According to r²SCAN+rVV10, HgIn2SnBr4 in C2/m has an average partial charge on mercury by Bader partitioning of -0.07 e, an average partial charge on indium by Bader partitioning of 0.74 e, an average partial charge on tin by Bader partitioning of 1.18 e and an average partial charge on bromine by Bader partitioning of -0.65 e.
According to DFT-r2SCAN, Ag5ZnAl6 in C2/m has an average Bader volume of Ag of 20.3 Å³, an average Bader volume of Zn of 16.7 Å³ and an average Bader volume of Al of 12.9 Å³.
According to DFT-r2SCAN, CaMgF4 in P4/nbm has a conduction-band density-of-states effective mass of 0.56 m_0, a CB effective density of states at 300 K of 1e+19 cm^-3, a splitting between the lowest and second-lowest conduction bands of 1.75 eV, a valence-band hole effective mass of 11 m_0, a valence band DOS mass of 24 m_0 and an effective density of states at the valence band edge at 300 K of 3e+21 cm^-3.
At the DFT-r2SCAN level, Ni2In-type MnCoSi shows a 3d-projected local density of states at the Fermi level per eV per manganese atom of 0.37, a 3d-projected local density of states at the Fermi level per eV per cobalt atom of 0.59 and a 3p-projected local density of states at the Fermi level per eV per silicon atom of 0.15.
At the DFT-r2SCAN level, La2Y2Ru in C2/m shows an average Bader volume of La of 32.3 Å³, an average Bader volume of Y of 30.2 Å³ and an average Bader volume of Ru of 35.9 Å³.
According to DFT-r2SCAN, Zr6CoAu2 in P-62m has an average volume per atom of 20 A^3/atom.
According to DFT-r2SCAN, ScHfCoRh in F-43m has an average Bader volume of Sc of 10.1 Å³, an average Bader volume of Hf of 14.1 Å³, an average Bader volume of Co of 17.8 Å³ and an average Bader volume of Rh of 23.7 Å³.
According to r²SCAN+rVV10, ordered Pa3PTe1.5S0.5 in C2/m has a density of states at the Fermi level of 1.61 per eV per atom.